SrCu3O4 (P4/mmm, No. 123) / r2SCAN+U / mean atomic volume 13.3 A^3/atom